DFT results

1. adsorbed NbI5 on Si-terminated NbSi2(10-12) carrying 7.8 pre-adsorbed Cl per nm², 1.53 nm² cell: rev-vdW-DF2 (remark: the surface itself rearranges; the layer rearranges into a lower form than its reference; an adsorbed state may be short-lived; it may split as it lands; the layer has a lower arrangement that the search missed) max. Nb-I bond length (adsorbate) 2.72 Å